First-principles data

strontium copper oxide SrCuO2 (space group Cmcm, #63), 10 GPa by PBEsol+DMFT → maximum dynamically screened moment of a d shell in the paramagnetic state 0.785 μB, maximum instantaneous local moment of a d shell 0.918 μB
lanthanum chromium copper phosphide La2CrCu3P4 (space group P-4m2, #115) by r²SCAN → crystallographic density Dx 6.188 g/cm3, ⟨dNN⟩ 2.539 angstrom, unit cell dimension a 4.281 angstrom, unit cell dimension c 9.436 angstrom, average distance from the Cu site to its first coordination shell 2.417 angstrom
CuN3 (space group I41/amd), at 8 GPa by r2SCAN+rVV10 → theoretical Eg 1.04 eV [observed: CuN3 (I41/a) at ambient pressure: band gap 4.17 eV]
Mg7S2Te5 (space group R3m, #160) by r²SCAN → crystallographic density Dx 3.418 g/cm3, ⟨dNN⟩ 2.640 angstrom, unit cell dimension a 4.397 angstrom, unit cell dimension c 75.92 angstrom, Mg-site bond length averaged over the 4 nearest neighbours 2.704 angstrom
C18H14N2S4 (space group P2_1/c, #14), +0.5% isotropic strain within the (100) plane by r2SCAN+D3(BJ) (remark: doubtful) → hole conductivity effective mass (directional harmonic mean) 4.974 mₑ
vanadium tantalum germanide VTaGe (space group I4/mmm, #139) by PBEsol → volume per atom 15.9 Å^3/atom
strontium calcium iron hydride SrCaFeH6 (space group F-43m, #216) by MACE-MPA-0 (machine-learned potential) (remark: without LO-TO splitting) → ω_max(Γ) 1721 cm⁻¹
NiCO3 (space group R-3c) by SCAN (remark: not the ground state) → net magnetic moment μ 0.40 μ_B/atom
Zn2In2As2SeS (space group Pm, #6), sheared by +1.12% between the [100] and [010] axes by HSE06 → theoretical smallest direct gap 0.962 eV, median of the optical transition energies 5.193 eV
Pb3SiO5 (space group I4/mcm, #140) by r²SCAN → theoretical Eg 2.15 eV
Ca2MnO3 (space group Immm), +1.2% uniaxial strain along [010] by PET-OMat-S (machine-learned potential) → volume per atom 13.3 Å^3/atom
BaSrLaFeO6 (space group F-43m) by SCAN0 (remark: not the ground state) → net magnetic moment μ 0.30 μ_B/atom
AuCu2Li (space group I-4m2), on the lattice of AuCu2Mg by r²SCAN → ⟨dNN⟩ 2.726 angstrom, Li-site bond length averaged over the 12 nearest neighbours 2.730 angstrom
Ti2Fe7 (space group Fmmm) by PBEsol → crystallographic density Dx 7.657 g/cm3, ⟨dNN⟩ 2.342 angstrom, unit cell dimension a 4.477 angstrom, unit-cell edge length b 8.153 angstrom, unit cell dimension c 11.56 angstrom, average distance from the Fe site to its first coordination shell 2.532 angstrom
Sc2Bi2Sb2S9 (space group Cm) by PET-OMAD-S+D3(BJ) (machine-learned potential) → VRH shear modulus G 25.45 GPa, E_Hill 64.27 GPa, νH 0.263
C6H5FN2S2 (space group P2_1/c, #14) by rVV10 → incompressibility 14 GPa
MgZn3Po4 (space group P-43m, #215) by r²SCAN → electron band mass 0.03 mₑ
Pd7Sn3 intermetallic (space group C2/m, #12) by HSE03 → D(E) averaged from about 0.2 eV below to about 0.2 eV above EF 0.346 states/eV per atom
Fe2TeSeS2 (space group Pm), at 8 GPa by PBEsol → D(E) averaged from about 0.2 eV below to about 0.2 eV above EF 0.148 states/eV per atom
MnFe3Co2Pt4 (space group Pmm2), on the lattice of MnFe3Co2Ni4 by HSE06 → D(E) averaged from about 0.2 eV below to about 0.2 eV above EF 0.333 states/eV per atom, DOS spin polarization near EF -35.18 %, largest local spin magnetic moment μ_spin 3.611 μB
calcium yttrium gallium oxide CaY2GaO (space group P4/mmm, #123) by r²SCAN → ΔHf -1.55 eV per atom
strontium cobalt tantalum oxide Sr5Co2TaO10 (space group P1, #1) by PBE+U → largest local spin magnetic moment μ_spin 2.540 μB
Sr4TiGeO8 (space group Cmmm), on the lattice of Sr4SiGeO8 by HSE06 → theoretical Eg 4.86 eV
rubidium nickel fluoride RbNiF6 (space group R-3m, #166) by PBEsol → net magnetic moment μ 0.12 μ_B/atom